Calculated properties

Task: estimate the HSE result for Mg at a substitutional site (Mg_Ge) in germanium-I (at the measured lattice, charge -1, spin 1/2, about Cs symmetry, nucleus: Ge with 4 Ge at 2.45 Å, 3.88 Å from the atom with the most spin, mean of 2 alike) (remark: not fully relaxed; probably depends on the cell's size; sensitive to the k-mesh; the isotropic part lacks core polarization).
Answer: smallest-magnitude principal value of the ⁷³Ge hyperfine tensor -0.03 MHz, germanium-73 hyperfine tensor eigenvalue with the middle absolute value 0.15 MHz and largest-magnitude principal value of the ⁷³Ge hyperfine tensor -6.92 MHz